Crystal  Theory  Remark  Migration energy of the substitutional copper–aluminum vacancy complex along [001] [eV]  Migration energy of the substitutional copper–aluminum vacancy complex along [13̄0] [eV]  Barrier to copper migration by an interstitial or interstitialcy mechanism along [001] [eV]  Barrier to copper migration by an interstitial or interstitialcy mechanism along [13̄0] [eV]
Cu diffusion along the Σ5 (310)[001] symmetric tilt grain boundary in fcc Al  DFT-PBEsol  the same calculation in r2SCAN missed its lab check  0.71  0.80  0.64  1.26